First-principles data

compound; symmetry; case; expt.; theory; calculated VBM–CBM gap [eV]
β-cristobalite SiO₂; I4̄2d; (001) plane strained biaxially by +3%, remaining dimensions unchanged; unstrained SiO2 (phase not stated): band gap = 9.0 eV (300 K); HSE06@PBE; 7.49